Computed values

According to ωB97X-D3(BJ), the homogeneous gas-phase protolytic reaction between Co(CH₂CHCH₂)(CO)₃ and N₂H₄ producing Co(NH₂NH)(CO)₃ and CH₃CHCH₂ has an interatomic distance R(Co-N) of the newly created bond in the first product of 1.91 Å, a Mayer bond order of the new Co-N bond in the first product of 1.32, a q_Co (Hirshfeld, product 1) of -0.03 e, a newly formed H–C bond distance in product 2 of 1.10 Å and a second-product Mayer bond order for the newly created H–C bond of 0.96.
According to ωB97X-D3(BJ), gaseous Co(tBu-dad)⁺ (triplet, cation of: (1,4-di-tert-butyl-1,4-diazabutadiene)cobalt) has a Co–N interatomic distance (central atom to ligand) of 2.018 Å and a N-Co-N bond angle of 83 °.
According to ωB97X-D3(BJ), the homogeneous gas-phase protolytic reaction between CoCl₂ and N₂H₄ producing Co(NH₂NH)Cl and HCl has an interatomic distance R(Co-N) of the newly created bond in the first product of 1.79 Å, a Mayer bond order of the new Co-N bond in the first product of 1.19, a q_Co (Hirshfeld, product 1) of 0.37 e, a newly formed H–Cl bond distance in product 2 of 1.28 Å and a second-product Mayer bond order for the newly created H–Cl bond of 0.99.
At the ωB97X-D3(BJ) level, gaseous Co(tBu-dad)⁻ (quintet, anion of: (1,4-di-tert-butyl-1,4-diazabutadiene)cobalt) (remark: a ground state's spin is unsure) shows a Co–N interatomic distance (central atom to ligand) of 1.940 Å and a N-Co-N bond angle of 86 °.
According to ωB97X-D3(BJ), the gas-phase protolysis CoCp2 + N2H4 → Co(NH2NH)Cp + CpH has an interatomic distance R(Co-N) of the newly created bond in the first product of 1.84 Å, a Mayer bond order of the new Co-N bond in the first product of 1.45, a q_Co (Hirshfeld, product 1) of 0.11 e, a newly formed H–C bond distance in product 2 of 1.11 Å and a second-product Mayer bond order for the newly created H–C bond of 0.92.